{"formula": "Al2Se3", "sg": "Pna21", "case": "at 1.5 GPa", "xc": "DFT-r2SCAN", "effective mass of electrons [mₑ]": 0.42}